Simulation summary

1. LuCu2O4 (space group I41/a), Cd substituting for Cu, 1 in 8: BEEF-vdW DOS near EF (about ±0.4 eV) 0.315 states/eV per atom, spin polarization ratio near the Fermi energy 28.79 %, total spin magnetic moment of the cell 2.826 Bohr magnetons, largest single-site spin moment (m_max) 0.363 Bohr magnetons
2. barytocalcite BaCaC2O6(010), 5.2 Å film: r²SCAN electron affinity 1.68 eV
3. rhombohedral BaSrNCl (space group R3m, no. 160), substitutional lanthanum on the strontium site, 1 in 7: r²SCAN a 3.964 Å, lattice constant c 22.08 Å, average of the 3 shortest interatomic distances from the doping site 2.418 Å, relative change in volume per atom -0.924 %
4. tetragonal YRu2GeSi(100) (space group I4mm, no. 107), 6.2 Å film: r²SCAN vacuum work function 4.39 eV
5. tetragonal Mo4AlS8(001) (space group I-4m2, no. 119), 4.8 Å film: r²SCAN electron affinity 4.75 eV
6. monoclinic In3Ga3STe5 (space group Cm, no. 8), sheet, 2 layers: HISS calculated band gap 1.90 eV
7. tetragonal Sc3Zn2Ga(110) (space group P4/mmm, no. 123), 4.7 Å film: GGA-PBEsol surface energy σ 1.46 J/m^2
8. monoclinic La2Pd2Au3(001) (space group C2/m, no. 12), 20.1 Å film: GGA-PBEsol vacuum work function 4.48 eV
9. tetragonal NbMo3 (space group P4/mmm, no. 123), neutral niobium vacancy, 32-atom cell, Nb-rich: HSE (remark: doubtful: it includes the strain energy of another functional's geometry) formation energy 5.34 eV
10. tetragonal Ru5NiAl6 (space group P4/mmm, no. 123), substitutional palladium on the ruthenium site (site 2 of 3), 1 in 20: r²SCAN DOS near EF (about ±0.4 eV) 0.570 states/eV per atom
11. Bi2SeS3 (space group Cm): HSE06+D3 mean nearest-neighbor distance dNN(Se) 2.203 Å, mean nearest-neighbor distance dNN(S) 2.458 Å
12. monoclinic Cr2AsPS8 (space group Cm, no. 8): r²SCAN harmonic mean of the directional hole effective masses 1.128 m_e, largest single-site spin moment (m_max) 2.983 Bohr magnetons
13. HfIrSn, (110) film, about 9 Å thick, with Co for the outermost Ir: PBEsol+DMFT calculated band gap 0.00 eV
14. monoclinic In3Al3N4As2 (space group Cm, no. 8): HSEsol DOS near EF (about ±0.4 eV) 0.055 states/eV per atom
15. monoclinic Ag2CdSnSe4 (space group Pm, no. 6): r²SCAN a 7.068 Å, lattice parameter b 4.224 Å, lattice constant c 7.576 Å
16. monoclinic Cu8Al3 (space group C2/m, no. 12): GGA-PBEsol DOS near EF (about ±0.4 eV) 0.276 states/eV per atom
17. La2ScGe2, (100) film, about 8 Å thick (on the ordered crystal's own axes), with Ce for the outermost La: r2SCAN+SOC DOS near EF (about ±0.2 eV) 0.672 states/eV per atom, largest single-site spin moment (m_max) 1.190 Bohr magnetons, maximum absolute site-resolved orbital moment m_orb 0.228 Bohr magnetons
18. cubic PtSbS (space group P213, no. 198), neutral platinum vacancy, 24-atom cell, from the pure elements: PET-OMat-S (machine-learned potential) formation energy 0.79 eV
19. AgCrTiS4 (space group P2/m), Cd substituting for Cr, 1 in 4: GGA-PBEsol (remark: doubtful: the moment doesn't fit the electron count, so bands are partly filled on this k-mesh) total spin magnetic moment of the cell 8.457 Bohr magnetons, largest single-site spin moment (m_max) 2.567 Bohr magnetons
20. tetragonal In3PAs2(100) (space group I-4m2, no. 119), 8.5 Å film: r2SCAN+rVV10 (remark: doubtful: it includes the strain energy of another functional's geometry) surface energy σ 0.72 J/m^2
21. RbCrSnSe4 (space group Pm): r2SCAN+rVV10 calculated largest eigenvalue gap in the neighborhood of the Fermi level 0.224 eV, calculated HOMO-LUMO energy gap ΔEHL 0.224 eV
22. tetragonal ZrIn2Ga (space group P4/mmm, no. 123), substitutional tantalum on the zirconium site, 1 in 8: HSE DOS near EF (about ±0.4 eV) 0.348 states/eV per atom
23. H6AsNO4 (space group I-42d), C substituting for N, 1 in 4: r2SCAN+D3(BJ)-ATM (remark: doubtful: the cell's symmetry or starting geometry may have kept it from a lower structure) largest single-site spin moment (m_max) 0.210 Bohr magnetons
24. rhombohedral Ca3Ta3WN8 (space group R-3m, no. 166), substitutional chlorine on the nitrogen site (6-fold site), 1 in 16: r²SCAN (remark: doubtful: the average over energy may be far from the value at the Fermi level itself, and can even change the other way) DOS near EF (about ±0.4 eV) 0.373 states/eV per atom